Task: estimate the hybrid DFT (HSE06) result for Pt3Ag2 (space group P-3m1).
Answer: volume 15.9 Å³ per atom

Task: estimate the HSE12s+SOC result for La6Cu3Ni (space group Amm2) (+1% uniaxial strain along [010]).
Answer: volume 27.8 Å³ per atom

Q: What does DFT (LDA) give for CuBS$_{2}$ (space group No. 122)?
A: The volume is 13.4 Å³ per atom.

Task: estimate the MACE-MPA-0 (machine-learned potential) result for NaGeSb (space group No. 156).
Answer: shear modulus (Hill average) 11.73 GPa, Young's modulus (Hill average) 31.11 GPa, elastic constant C11 58.33 GPa, elastic constant C12 20.09 GPa, elastic constant C13 21.87 GPa and elastic constant C33 33.22 GPa

Task: estimate the hybrid DFT (HSE06) result for In$_{4}$AuCuSc$_{6}$ (space group No. 139) (under biaxial strain of +1.5% in the (001) plane).
Answer: volume 21.4 Å³ per atom

Q: What does DFT (r2SCAN) give for CdNa$_{3}$H$_{5}$ (space group No. 140)?
A: The energy of formation is -0.14 eV per atom.

Q: What does M06 give for Zn5S4Te (space group R3m)?
A: The computed band gap is 1.65 eV.

Q: What does HSE06+D3(BJ) give for SnHf$_{2}$S$_{4}$Se$_{2}$ (space group No. 156)?
A: The volume is 22.3 Å³ per atom.

Task: estimate the PET-OMAD-S (machine-learned potential) result for MgCa$_{3}$ (space group No. 194).
Answer: energy of formation -0.02 eV per atom

Task: estimate the DFT (PBEsol) result for LaTi2NiPd (space group I4mm).
Answer: lowest optical phonon at the zone centre (negative if imaginary) 109.5 cm⁻¹

Task: estimate the optB88-vdW result for AuSiAs (space group No. 160) (-3% [11$\bar{2}$0] uniaxial strain).
Answer: computed smallest direct gap 1.180 eV

Task: estimate the r²SCAN+rVV10 result for Cu$_{3}$Sc (space group No. 194).
Answer: density of states within about 0.2 eV of the Fermi level 0.518 states/eV per atom